Calculated properties

r²SCAN gives In5 Mg1 Pd1 (P4/mmm, no. 123) a width of the photon-energy range with hyperbolic dispersion of 0.00 eV and an average interband ε₂ between 800 and 2500 nm of 68.
r²SCAN predicts that O7 Sc5 (C2/m, no. 12) has a modulus of rigidity of 93.7 GPa, a tensile modulus of 242 GPa, a Poisson's coefficient ν of 0.29, a density of 4.27 g/cm³, a bulk modulus of 193 GPa and an AU of 1.2.
r²SCAN gives Ba3 Ca1 O6 Sb2 (P-3m1, no. 164) an optical absorption per unit volume of a small spherical particle in water between 400 and 700 nm of 17 μm²/μm³ and an optical absorption per unit volume of a small spherical particle in water between 700 and 1350 nm of 10 μm²/μm³.
r²SCAN gives Rh5 V1 Zr2 (Pbam, no. 55) a resistivity–mean free path product along the worst axis of 20.9 ×10⁻¹⁶ Ω m² and a spin polarization of the current of 2 %.
r2SCAN+U gives Bi1 Cr2 Fe1 O8 (C2/m, no. 12) an energy above the convex hull of 118 meV atom⁻¹, a density of 6.34 g/cm³ and a formation energy with SOC of -1.579 eV atom⁻¹.
r²SCAN gives Fe2 Mn1 Pt5 (Cmmm, no. 65) a principal component of the electric field gradient at the manganese site of 3.00 ×10²¹ V/m², a Mn quadrupolar asymmetry parameter ηQ of 0.71, a magnitude of CQ(Mn) of 24.0 MHz, a max. NQR freq. (Mn) of 6.65 MHz, a principal component of the electric field gradient at the iron site of 1.69 ×10²¹ V/m² and a Fe quadrupolar asymmetry parameter ηQ of 0.07.
r2SCAN with spin–orbit coupling gives Ag1 Ba1 S3 Y1 (P2_1/m, no. 11) a valence-band spin splitting Δv of 0.00 meV, an α (VB spin splitting) of 0.00 eV Å, a conduction-band spin splitting of 0.00 meV and a spin-splitting coefficient αCB of 0.00 eV Å.
r²SCAN gives Al4 S7 Sn1 (Pmn2_1, no. 31) a splitting of the top two valence bands of 0.00 eV.
r²SCAN predicts that In7 Rh5 (I4mm, no. 107) has a Rh 4d orbital occupancy per atom of 8.5, a barycentre of the filled part of the Rh 4d band referenced to the Fermi energy of -2.16 eV, an In 5s orbital occupancy per atom of 1.1, a barycentre of the filled part of the In 5s band referenced to the Fermi energy of -5.62 eV, an In 5p orbital occupancy per atom of 1.8 and a barycentre of the filled part of the In 5p band referenced to the Fermi energy of -3.21 eV.
r²SCAN predicts that Y2PtSi3 (Fmmm) has a bulk modulus B0 of 117 GPa.
HSE gives F8 Na2 V1 Y1 (Cmmm, no. 65) a calculated direct band gap of 3.71 eV.
r²SCAN gives Bi2 Pd5 Sr1 (Immm, no. 71) a Pd 4d orbital occupancy per atom of 9.4, a barycentre of the filled part of the Pd 4d band referenced to the Fermi energy of -2.71 eV, a Bi 6s orbital occupancy per atom of 1.7, a barycentre of the filled part of the Bi 6s band referenced to the Fermi energy of -11.44 eV, a Bi 6p orbital occupancy per atom of 3.3 and a barycentre of the filled part of the Bi 6p band referenced to the Fermi energy of -3.52 eV.
r2SCAN+U shifted to the HSE06 gap gives KMg2FeAlSi3O12 (P1) a refractive index at 589 nm at 36° to the c axis of 1.67, an index of refraction at 589 nm along a principal axis tilted 33° from b of 1.71 and a n(589 nm) at 25° from the a axis of 1.98.
r2SCAN+rVV10 predicts that Ge3Te4 (C2/m) has a formation enthalpy of 0.0 eV atom⁻¹.
HSE gives La2 N2 Te2 Zr1 (I4/mmm, no. 139) a calculated direct band gap of 1.07 eV, a calculated energy gap including spin-orbit interaction of 0.84 eV and a calculated minimum direct band gap with spin-orbit coupling of 0.84 eV.
r2SCAN+rVV10 gives C14H8CuN6O2 (P-1, no. 2) a C11 of 24.3 GPa, a C12 of 18.7 GPa, a C13 of 9.0 GPa, a C22 of 24.3 GPa, a C23 of 5.9 GPa and a C33 of 39.1 GPa.